Simulation summary

r2SCAN+rVV10 predicts that the (001) surface of Zr2Bi (I4/mmm) has a surface energy σ of 1.2 J/m2.

r2SCAN+rVV10 predicts that the (10-10) surface of LaAuSi (P-6m2) has a surface energy σ of 1.4 J/m2.

r2SCAN+rVV10 gives CsPt$_2$Zn$_2$(103) surface (#139) a surface energy σ of 0.6 J/m2.

r2SCAN meta-GGA gives CaMgSi(10-12) surface (#194) a surface energy σ of 0.7 J/m2.

r2SCAN meta-GGA gives the (10-11) surface of SrHfS2 (P63/mmc) a surface energy σ of 0.9 J/m2.

r2SCAN+rVV10 gives the (110) surface of Th2RuSnGe2 (Imm2) a surface energy σ of 1.1 J/m2.

GGA-PBE gives the (041) surface of La2Ni2In (Cmmm) (no spin) a surface energy σ of 0.8 J/m2.

r2SCAN meta-GGA predicts that Ba$_3$WO$_6$(210) surface (#225) has a surface energy σ of 0.4 J/m2.